Calculated properties

crystal & case & functional & remark & energy relative to the wurtzite phase [meV per formula unit] \\
\hline
rock-salt Al$_{0.67}$Sc$_{0.33}$N with 12.5% Ge substitution and 4.17% compensating cation vacancies (both per cation site) & cell and ions relaxed to zero stress, single Al$_{24}$Sc$_{16}$Ge$_6$N$_{48}$ SQS cell & LDA & the same calculation in r2SCAN+rVV10 missed its lab check & 37.3 \\
layered hexagonal (held flat) AlN with Sc on 12.5% of the cation sites & stress-free, one quasi-random Al42Sc6N48 cell & r²SCAN+rVV10 & not checked against measurements & 154.9 \\
GaN in the flat-layer P6_3/mmc-type hexagonal structure (planarity imposed), 50% of cation sites occupied by Sc & cell and ions relaxed to zero stress, single Ga$_{24}$Sc$_{24}$N$_{48}$ SQS cell & LDA & not checked against measurements & 57.6 \\
layered hexagonal (held flat) Al0.67Sc0.33N with Lu on 8.33% of the cation sites & stress-free, one quasi-random Al28Sc16Lu4N48 cell & r²SCAN+rVV10 & not checked against measurements & 72.6 \\